DFT results

When a 6-atom Rh cluster on β-Si3N4(10-10) with 4.5 NH2 and 4.5 NH per nm² (unreacted with the surface) is calculated with rev-vdW-DF2 (remark: the same calculation in r2SCAN+rVV10 missed its lab check; an atom lies within the surface; a lower flat form between the capping groups may have been missed), the energy of the heaped or upright form less the flat-lying form is -2.09 eV.
When diffusion of the Si vacancy along the coincidence interface of Si-terminated CoSi2(111) with β-Si3N4(0001) (coincidence-site match of 4:1 surface cells, θ = 0°, Si3N4 strain -1.2%, -1.2%) is calculated with PBEsol (remark: the same calculation in r2SCAN missed its lab check; an idealized interface), the segregation energy of the defect from the CoSi2 lattice interior (negative = trapped at the boundary) is -0.47 eV.
When the reaction Al(dmap)Cl2* → AlCl2* + dmap* on Al/Ni-terminated NiAl(110) (dmap: 1-dimethylamino-2-propoxide) is calculated with r2SCAN+rVV10//rev-vdW-DF2 (remark: the same calculation in rev-vdW-DF2 missed its lab check; an adsorbate has partly split; DFT didn't follow the whole path), the activation energy (E_a) relative to the adsorbed reactant state is 1.28 eV.
When SiClF2* → SiClF* + F* on the Si-terminated tetragonal MoSi2(112) surface is calculated with r2SCAN+rVV10//rev-vdW-DF2 (remark: the same calculation in rev-vdW-DF2 missed its lab check; the saddle has no imaginary mode on a rigid slab), the activation energy (E_a) relative to the adsorbed reactant state is 0.43 eV.
We ran PBEsol on B-steps, running along a close-packed direction with triangular microfacets, on the (111) surface of Al (space group Fm-3m) (Al atom coordinated by 7 atoms within 3.41 Å, non-reconstructed (553) vicinal with single-height steps separating terraces of width 10.7 Å) and found that its outward displacement from the bulk position normal to the vicinal surface is -0.07 Å and its average bond length change relative to bulk is -1.2 %.
We ran r²SCAN on an O atom (bonded to 1 In, 1 Ga and 1 Zn; 2.98 Å from the defect) at interstitial H (charge -1; as H on metal; nearest metals Ga at 1.6 Å, Zn at 2.1 Å, Ga at 3.2 Å, Zn at 3.4 Å and In at 3.7 Å) in amorphous InGaZnO4 of low density (4.75 g/cm³) (remark: such values missed their lab check; a learned potential made the glass; usually not the lowest form at this charge) and found that its ¹⁷O C_Q is 3.71 MHz and its quadrupolar asymmetry parameter η_Q is 0.76.
When the rupture of the Si–N linkage upon OH⁻ attack on SiF3–NHSiH3 (a molecular model of silicon nitride) in aqueous media (3 added explicit waters, c(etchant) = 1 mol/L, along the associative path) is calculated with DLPNO-CCSD(T)/CBS//B3LYP-D4 plus ωB97M-V/SMD solvation (remark: this method missed its lab check; in ωB97M-V/SMD it lies below a neighboring minimum, so is no barrier from that side), the relative Gibbs energy of the third transition state (hydrogen transfer, 25 °C, separated reactants = 0) is -14.5 kJ/mol.
We ran ωB97M-V//ωB97X-D3(BJ) on the dissociation of gaseous BCl2(NCO)⁺ into BCl(NCO) and Cl⁺ (remark: not checked against measurements) and found that its E_diss at 0 K is 6.94 eV.
We ran LDA on Zn/O co-substituted B1-AlN (Zn on 2.08% of cation sites, O on 2.08% of anion sites) (stress-free, Al47ZnN47O SQS supercell, one configuration) (remark: not checked against measurements) and found that its cell length a is 4.016 Å.
We ran PBEsol on r2SCAN+rVV10 geometries on (N + F)-doped rutile TiO2 (8-f.u. cell, O sites substituted with 1 N and 1 F) (lowest-energy config. found, stress = 0, SG Cm, ideal rutile axes, a ≤ b) (remark: this method missed its lab check) and found that its ε_∞ along a is 7.13, its b-axis optical permittivity is 7.13 and its c-axis electronic dielectric constant is 8.24.
When a Fe_Al center in AlRu (space group Pm-3m) is calculated with r2SCAN + defect scattering theory (remark: not checked against measurements), the residual resistivity per atomic percent in the dilute limit is 5.63 μΩ cm per at.%.
We ran rev-vdW-DF2//r2SCAN+rVV10 on the reaction [C5H4N]* + Hf(OtBu)4 → OtBu* + [C5H4N]Hf(OtBu)3* (Hf(OtBu)4 = tetrakis(tert-butoxo)hafnium) at a full inhibitor layer of pyridine (bound by pyridine → C5H4N* + ½ H2; 4.7 per nm²) on bare Cu(111) (1.48 nm² cell) (remark: not checked against measurements; a surface atom is drawn up, over an unknown barrier; from a constrained structure, not a true saddle) and found that its transition-state energy relative to the separated reactants is 4.01 eV and its surface reaction barrier starting from the adsorbed state is 4.74 eV.
When BaSb2 (space group P21/m) (crystal structure from r2SCAN, cell edges b, a, c in order of increasing length) is calculated with PBEsol + Boltzmann transport with a constant relaxation time (remark: the same calculation in r2SCAN missed its lab check on Hall coefficients for a constant mean free path; without dispersion, so weakly bound layers or chains may lie too far apart), the orientation-averaged normal Hall coefficient at 295 K (low field, negative for n-type conduction) is -48.2 ×10⁻¹⁰ m³/C.
We ran LAK on r2SCAN geometries on an In atom (bonded to 6 O; 3.32 Å from the defect) at an O vacancy (charge +2; the missing O was bonded to 2 In and 1 Ga; nearest metals In at 2.4 Å, Ga at 2.6 Å, Ga at 2.8 Å, In at 3.0 Å and Ga at 3.2 Å) in amorphous In-Ga-Zn oxide (In:Ga:Zn = 1:2:1) (remark: such values missed their lab check, which had only other elements; a learned potential made the glass) and found that its C_Q (e²qQ/h) of ¹¹⁵In is -231 MHz.
We ran r²SCAN on SiGe (F-43m) with Sn replacing 3.12% of the Si atoms (7.3×10²⁰ cm⁻³) (ordered alloy, neutral dopants in a periodic supercell, undoped r2SCAN lattice parameters, without SOC) (remark: not checked against measurements) and found that its number of free carriers per dopant atom in the host bands is 0.00.
We ran LAK ΔSCF on r2SCAN geometries on an O atom (neighbours Ga at 1.84 Å (which has 4 O), Ga at 1.86 Å (4 O), Zn at 2.02 Å (4 O)) in amorphous Ga-Zn-O with Ga:Zn = 1:1 (melt-quench model no. 2, without defects) (remark: not checked against measurements; a learned potential made the glass) and found that its O 1s XPS binding energy shift vs. the mean over O atoms in the defect-free film is 0.25 eV.
When Hf at the Σ5 (310)[001] symmetric tilt grain boundary in bcc Mo (substituting for Mo 1.2 Å from the boundary plane, one solute atom per 0.78 nm²) is calculated with r²SCAN (remark: this method missed its lab check), the E_seg vs. substitutional solute in bulk Mo (E_seg < 0: segregation favored) is 0.03 eV.
When the reaction Si-O + H2O → Si-OH + H-O of one molecule with one Si-O bond in ZrSiO4 (amorphous) (one reaction site chosen for a low transition state: 1.64 Å bond, attacked Si 4-fold coordinated by O, leaving O linked to 1 Si and 2 Zr, making angles of 100° and 137° with the bond) is calculated with PBE0-D3(BJ) on r2SCAN+rVV10 geometries (remark: a learned potential made the glass), the calculated zone-centre energy gap of the cell prior to the molecule's arrival is 6.17 eV and the calculated band gap E_g of the simulation cell (Γ point, pre-reactive complex) is 6.16 eV.
When a shorted capacitor of tetragonal (P4mm) KNbO3 (001) between LaO-ended LaNiO3(001) electrodes (17 cation planes thick, ending in NbO2, cubic perovskite LaNiO3 strained to fit the film, abrupt single-domain model, at the interface that the polarization points away from) is calculated with r2SCAN+rVV10 (remark: not checked against measurements), the N_contacts/A for Nb(film)–La(electrode) is 25.4 per nm², the min. contact length (film Nb to electrode La) is 3.61 Å, the average Nb(film)–La(electrode) contact distance is 3.61 Å, the N_contacts/A for K(film)–La(electrode) is 6.3 per nm², the min. contact length (film K to electrode La) is 4.26 Å and the average K(film)–La(electrode) contact distance is 4.26 Å.
When polar orthorhombic (Pca21) Hf0.5Zr0.5O2 with Gd on 6.25% of the cation sites, Ti on 3.12% of the cation sites and compensating vacancies on 1.56% of the O sites (stress-free, one quasi-random Zr15Hf14Gd2TiO63 cell, lowest unconstrained path found for polarization reversal in 32 formula units) is calculated with r2SCAN+rVV10 (remark: not checked against measurements), the transition-state energy for polarization switching, relative to the initial polar state is 24.1 meV per formula unit.
When SiHF(a) → SiH(a) + F(a) on the Ru(0001) facet is calculated with RPBE//rev-vdW-DF2 (remark: not checked against measurements; a bond is so stretched that an adsorbate may be little more than its pieces), the energy of reaction with all species adsorbed separately is 1.26 eV.
We ran HSE06 on r2SCAN geometries on a Zn atom (with a share of the trapped electrons; neighbours O at 1.93, 2.01 and 2.13 Å; nearest metal Zn at 2.66 Å; 1.6 Å from the defect) at an O vacancy (charge 0; the missing O was bonded to 1 In and 3 Zn; nearest metals Zn at 1.6 Å, Zn at 1.7 Å, In at 2.2 Å, Zn at 2.6 Å and Zn at 3.1 Å) in amorphous In-Zn-O with In:Zn = 1:5 (remark: such values missed their lab check; a learned potential made the glass) and found that its ⁶⁷Zn quadrupole coupling constant (C_Q) is -17.4 MHz and its quadrupolar asymmetry parameter η_Q is 0.69.
When the reaction MoCp2H2 → MoH2(C5H5)* + C5H5* (MoCp2H2 = bis(cyclopentadienyl)dihydridomolybdenum) on bare Pt(111) (1.07 nm² cell) is calculated with RPBE//r2SCAN+rVV10 (remark: r2SCAN+rVV10 missed its lab check on barriers; a higher saddle may lie on the way; its electronic state is in doubt; the path was followed in a higher electronic state), the transition-state energy relative to the separated reactants is -0.12 eV.
We ran r2SCAN on r2SCAN+rVV10 geometries on the adsorbed product of the step O-H* + Ir(acac)3 → O-Ir(acac)2* + Hacac on hydroxylated α-Al2O3(0001) (15.3 bridging OH/nm²) (0.73 nm⁻² coverage) (remark: the product may have lower forms) and found that its adsorption-induced vacuum level shift ΔE_vac (relative to the surface without adsorbate) is 0.16 eV.
We ran HSE06 on the Ge_Si-C_i complex in Si (charge +1, spin 1/2, about Cs symmetry, nucleus: Si with 4 Si at 2.29 to 2.36 Å, 3.39 Å from the atom with the most spin, mean of 2 alike) (remark: sensitive to the k-mesh; rough, as it's sensitive to the k-mesh; the isotropic part lacks core polarization) and found that its smallest-magnitude principal value of the ²⁹Si hyperfine tensor is -26.8 MHz, its ²⁹Si hyperfine parameter A_2 (principal values ordered by magnitude) is -27.4 MHz and its ²⁹Si HF tensor principal value A_ii (largest in magnitude) is -45.0 MHz.
When a La_Ti center in tetragonal perovskite TiBaO3 is calculated with r2SCAN with HSE06 band edges + a polaron self-interaction correction (remark: the perfect host is probably unstable at 0 K; such peaks were too low in GaN; this method missed its lab check on levels), the emission peak energy for radiative electron capture in charge state 0 is 1.81 eV.
When a Cl_i center in Al7BN8 (space group Cm) (chemically ordered alloy) is calculated with DD-RSH-CAM (remark: a lower state may be missing; a charge may not be stable; the guest may have taken a host atom's site; this method missed its lab check), the highest stable charge state is 4 e.
We ran scalar-relativistic MP2 on the He–Au pair (neutral atoms, isolated) (lowest potential curve found, separated-atom asymptote set to zero) (remark: not checked against measurements) and found that its interaction energy at a separation of 1.4 Å is 3.170 eV, its interaction energy at a separation of 1.5 Å is 2.184 eV, its interaction energy at a separation of 1.6 Å is 1.572 eV, its interaction energy at a separation of 1.8 Å is 0.894 eV, its interaction energy at a separation of 2 Å is 0.529 eV and its interaction energy at a separation of 2.2 Å is 0.306 eV.
When a Cu_Ta center in TaC (space group Fm-3m) (chemical potentials bounded by the elemental phases or spontaneous vacancy formation, competing compounds not considered) is calculated with optB86b-vdW on r2SCAN geometries (remark: not checked against measurements), the defect formation energy of dissolved Cu, Ta-rich chemical potentials, bulk Cu reference is 3.32 eV and the defect formation energy of dissolved Cu, C-rich chemical potentials, bulk Cu reference is 2.73 eV.
We ran DD-r2SCAN on Si on Hf's site in monoclinic HfO2 (space group P21/c) (in its lowest form at each charge) (remark: not checked against measurements) and found that its relaxation volume ΔV_rel of the +1 charge state, Fermi energy at the valence band edge is -4.4 Å3 and its defect relaxation volume in charge state +1 at E_F = E_CBM is -3.1 Å3.
When PH3 on Al/Co-terminated CoAl(110) is calculated with RPBE//rev-vdW-DF2 (remark: the same calculation in rev-vdW-DF2 missed its lab check on binding energies), the ΔG_ads (harmonic approximation, 200 °C, 10 Pa) is 0.01 eV, the ΔG_ads (harmonic approximation, 300 °C, 10 Pa) is 0.24 eV and the ΔG_ads (harmonic approximation, 400 °C, 10 Pa) is 0.46 eV.
We ran binary-encounter-Bethe (BEB) theory on Hartree-Fock orbitals with an ωB97M-V threshold on gaseous MoCp(NH2) (name: amido(cyclopentadienyl)molybdenum) (remark: not checked against measurements; Hartree-Fock's electronic state may differ from DFT's) and found that its ionization rate constant K_iz for Maxwellian electrons at T_e = 2 eV is 1.5e-15 m³/s, its ionization rate constant K_iz for Maxwellian electrons at T_e = 3 eV is 7.6e-15 m³/s, its ionization rate constant K_iz for Maxwellian electrons at T_e = 5 eV is 3.6e-14 m³/s and its ionization rate constant K_iz for Maxwellian electrons at T_e = 10 eV is 1.5e-13 m³/s.